Simulation summary

Formula; Space group; System; Functional; Remark; Result; expt.
SrCaIr₂Fe₂Ge₄; No. 21; -; MS-B86bl; -; "N(E) within ~0.2 eV of E_F 0.438 states/eV per atom; spin polarisation near the Fermi level -8.50 %; highest spin moment of any atom 1.843 μ_B"; -
Cu₂Al₂STe₃; No. 5; -; r²SCAN; -; average nearest-neighbor distance around Al (CN = 4) 2.547 Å; -
Ba₄Zn₂As₃P; No. 8; -; PET-MAD-S 1.6+D3(BJ) (machine-learned potential); -; formation enthalpy -1.18 eV per atom; -
MoTa2W3; Cmm2; -; PET-OMAD-S (machine-learned potential); -; average volume per atom 16.2 Å³ per atom; -
scheelite zirconium germanate; -; -; DD-r2SCANH; -; calculated energy gap 6.70 eV; -
gallium scandium aluminum oxide (Ga₆ScAlO₁₂); No. 148; -; WC; doubtful: it includes the strain energy of another functional's geometry; formation enthalpy -2.19 eV per atom; -
Mn₂FeIn intermetallic; No. 216; -; r²SCAN; not the ground state; formation enthalpy 0.16 eV per atom; -
TiRu₃ intermetallic; No. 221; -; GAM; -; average volume per atom 14.2 Å³ per atom; -
Nb₆GePt; No. 200; -; r²SCAN; doubtful: the average over energy may be far from the value at the Fermi level itself, and can even change the other way; N(E) within ~0.2 eV of E_F 1.466 states/eV per atom; -
Rh₂PdAuNi₄Ge₄; No. 107; -; PBEsol; without LO-TO splitting; highest phonon wavenumber at q = 0 (without LO–TO splitting) 317 cm-1; -
MgZrIrIn intermetallic; No. 216; under uniaxial strain of +3% in the [110] direction; PBEsol; -; calculated minimum direct band gap 1.264 eV; -
Ga₂AsBi; No. 122; -; PBEsol; -; average volume per atom 26.8 Å³ per atom; -
LiNbO3-type magnesium metatitanate; No. 161; -; PBEsol; -; "static refractive index n(0) averaged over directions 2.268; birefringence Δn (n_e − n_o) -0.115"; MgTiO3 (geikielite (hexagonal), R-3): refractive index = 2.19 (mean index)
1T-tantalum diselenide; No. 164; under uniaxial strain of +1.6% in the [112̄0] direction; r2SCAN+rVV10; -; "N(E) within ~0.2 eV of E_F 0.543 states/eV per atom; mean Fermi speed 5.051 10⁵ m/s; strain energy per atom 2.229 meV atom⁻¹; σ_uniaxial (tensile > 0) 1.973 GPa"; -
Ga₂B₄As₃Sb₃; No. 156; (0001) biaxial strain, ε = +1%; r²SCAN; -; average volume per atom 19.2 Å³ per atom; -
CrIr₃ intermetallic; No. 10; -; r2SCAN+rVV10; not the ground state; "N(E) within ~0.4 eV of E_F 0.830 states/eV per atom; highest spin moment of any atom 2.440 μ_B"; -